HfS2 (P-3m1) with P on 2.08% of the S sites (6.2×10²⁰ cm⁻³), bulk layered structure, periodically repeated neutral impurities, r2SCAN+rVV10 lattice of the pure host, spin-orbit coupling not included; HSE06 on r²SCAN+rVV10 geometries (remark: not checked against measurements; the valence band edge is ill-defined); calculated P p in-gap level position (minority spin, mean) relative to the valence band maximum 0.95 eV; calculated E − EV at the bottom of the minority-spin P p gap level 0.92 eV; calculated E_top of the minority-spin P p gap level − E_VBM 0.95 eV; filling fraction of the minority-spin P p state in the bandgap 0.0 %; P-projected weight of the minority-spin P p level within the bandgap 34 %